Substitutional Li on the Zn site next to substitutional N on the O site in monoclinic indium gallium zinc oxide in No. 10 (ordered-cation cell, O site, neighbours 2 Ga + 2 Zn, d_avg = 2.03 Å, M = 0 μB (q = 0), M = 1 μB (q = -1), metastable at q = 0) was studied in DD-r²SCAN (remark: one charge is never the lowest (negative U); a lower electronic state was found; such values missed their lab check), where its emission width at 0 K (electron capture at charge 0) equals 0.48 eV.
An O atom (bonded to 2 In and 1 Ga; to 3 In and 1 Ga without the defect; 1.94 Å from the defect) at an O vacancy (charge +2; the missing O was bonded to 2 In and 1 Ga; nearest metals In at 2.1 Å, In at 2.7 Å, Ga at 3.0 Å, Ga at 3.0 Å and Ga at 3.2 Å) in amorphous In-Ga oxide (In:Ga = 1:1) was studied in HSE06 on r²SCAN geometries (remark: such values missed their lab check; a learned potential made the glass; includes a lasting rearrangement of the glass), where its quadrupole coupling C_Q of ¹⁷O equals 5.22 MHz.
the reaction ZrBr4* + Si* → ZrBr3* + SiBr* on Si-terminated ZrSi2(021) (axes c < a < b) was studied in harmonic transition-state theory on RPBE//rev-vdW-DF2 (remark: the saddle has no imaginary mode on a rigid slab), where its log10 of the forward rate constant in s⁻¹ (200 °C, per site at unit coverages) equals 7.6, its log10 of the forward rate constant in s⁻¹ (300 °C, per site at unit coverages) equals 8.4, its log10 of the forward rate constant in s⁻¹ (400 °C, per site at unit coverages) equals 9.1 and its log10 of the backward rate constant in s⁻¹ (300 °C, per site at unit coverages) equals 3.6.
Within DFT (r2SCAN), Rh_i diffusion in hexagonal titanium in No. 194 (remark: not checked against measurements) is found to have a solution energy at the highest saddle (against bulk Rh) of 0.77 eV.
The recoil ejection of AlBr from the surface of initially clean Al(110) with 4.4 Br atoms added per nm² (3.15 eV center-of-mass recoil of AlBr along the outward normal, with its Al atom 2.31 Å below the highest atom and 7 Al-Al bonds to the substrate, cell area 0.90 nm², T = 0 K, one trajectory) was studied in r²SCAN molecular dynamics, where its magnetic moment within the AlBr's atomic spheres (at 23.21 fs) equals 0.00 μB, its magnetic moment within the AlBr's atomic spheres (at 46.58 fs) equals 0.00 μB, its magnetic moment within the AlBr's atomic spheres (at 73.85 fs) equals 0.00 μB, its magnetic moment within the AlBr's atomic spheres (at 105.02 fs) equals 0.00 μB, its magnetic moment within the AlBr's atomic spheres (at 147.87 fs) equals 0.00 μB and its magnetic moment within the AlBr's atomic spheres (at 202.41 fs) equals 0.00 μB.
An isolated [111] nanowire with a diameter of 0.42 nm, made of cubic intermetallic Mo3Al in No. 223 (8 atoms per unit cell, composition Al2Mo6, T = 300 K, transport along the wire axis) was studied in PBEsol on rescaled r²SCAN geometries (remark: not checked against measurements; partly reconstructed from the ideal cut; very sensitive to the Fermi level), where its ballistic conductance equals 0.452 G₀, its ballistic conductance per cross-sectional area equals 0.251 ×10¹⁵ S/m², its ratio to the bulk's ballistic conductance per area equals 0.505, its ratio to the bulk's conductivity (at the same constant relaxation time) equals 0.156 and its share of the ballistic conductance in the majority spin channel equals 34 %.
Within r²SCAN+rVV10, an orthorhombic (Pca2_1) Hf0.5Zr0.5O2(001) ferroelectric capacitor with Ti-terminated TiN(111) electrodes at zero bias (8 cation planes thick, ordered alloy, rock-salt TiN strained to fit the film, abrupt single-domain model, polarization counted from cubic fluorite, with La in place of all the outermost cations and 1/2 O removed for each outermost cation at its top interface, polarized toward the top interface) (remark: not checked against measurements; sensitive to spin; the reference film became distorted at an interface) is found to have a shift of the top interface's electron barrier from the stoichiometric interface's of 0.58 eV.
Within transition-state theory with Eckart tunneling on ωB97M-V//ωB97X-D3(BJ), the metathesis reaction SiF2(CH2CH3)2 + Zn(C2H5)2 → SiF(CH2CH3)3 + Zn(C2H5)F in the gas phase (remark: not checked against measurements) is found to have a log10 of the rate constant in cm³ molecule⁻¹ s⁻¹ (100 °C, high-pressure limit) of -31.7, a log10 of the rate constant in cm³ molecule⁻¹ s⁻¹ (200 °C, high-pressure limit) of -28.5, a log10 of the rate constant in cm³ molecule⁻¹ s⁻¹ (300 °C, high-pressure limit) of -26.4 and a log10 of the rate constant in cm³ molecule⁻¹ s⁻¹ (400 °C, high-pressure limit) of -24.9.